Calculated properties

a mean-field microkinetic model on rev-vdW-DF2 (worse than guessing on published processes) predicts that thermal Mo ALD on Mo(110) with molybdocene dihydride pulsed first and CH3CH(CH3)OH second (doses: 10 Pa for 2 s then 100 Pa for 10 s, with 5 s purges) (remark: this model missed its lab check; the model has no sink for the precursor's carbon, so any that stays limits growth; no growth of Mo, with solid C favoured; that may be false, as this functional puts deposition too far uphill) has a net Mo GPC at 100 °C of 0.00 atoms/nm², a net Mo GPC at 200 °C of 0.00 atoms/nm², a net Mo GPC at 300 °C of 0.00 atoms/nm² and a net Mo GPC at 400 °C of 0.00 atoms/nm².